DFT results

r2SCAN gives GaAu4Sr2Si3 (space group No. 115) a ρ × λ (worst axis) of 17.8 ×10⁻¹⁶ Ω m².
r2SCAN+rVV10 predicts that Na2SrBr4 (space group Imma) has an electron effective mass for density of states calculations of 0.37 mₑ, a conduction band effective density of states Nc at 300 K of 5.6e+18 cm⁻³, an energy separation to the next conduction band of 0.81 eV, a hole effective mass of 2.6 mₑ, a m*_DOS,h of 5.6 mₑ and an effective DOS Nv (T = 300 K) of 3.3e+20 cm⁻³.
r2SCAN predicts that AgH2F3 (space group C2/c) has a volume per atom of 10.2 A^3/atom.
r2SCAN predicts that Al2Ag3Mg2 (space group No. 12) has a volume per atom of 17.4 A^3/atom.